vacant O site near the boundary between non-crystalline Al2O3 and non-crystalline SiO2, in the amorphous SiO2, 0.5 Å away from interface 1 | TASK (remark: one site in one model; a metastable level in HSE06; a lower state of another sort isn't counted; the same calculation in HSE06 missed its lab check) | transition level above valence band of amorphous Al2O3 (+2/+1): 1.70 eV